First-principles data

Compound; Symmetry; System; Functional; Remark; ΔE_sub [eV]
RuCoAl2; Fm-3m; Ge substitutional on Al, 1 out of 16; SevenNet-l3i5 (machine-learned potential); -; 1.0
Li2HfWO6; R3; Zn substitutional on Li (3-fold site), 1 out of 8; DFT-PBE; -; 2.8
GeSi3; P3m1; Mg substituting for Si (next to 1 Ge and 3 Si), 1 in 27; RPBE; doubtful; 1.6
trigonal Se; P3221; As substituting for Se, 1 in 27; r2SCAN+D3(BJ); -; 0.3
ScGa2AlN4; P-42m; Si substitutional on Al, 1 out of 4; DFT-PBEsol; -; 1.5
Ge5Si3; P3m1; B substituting for Si (site 3 of 3), 1 in 12; DFT-PBEsol; doubtful: it includes the strain energy of another functional's geometry; 0.9
3R-copper indium oxide; -; Mg substitutional on In, 1 out of 7; PET-OMat-S (machine-learned potential); -; -2.0
Ag2CdTiO4; P-3m1; Ta substitutional on Ti, 1 out of 4; DFT-PBEsol; -; 2.0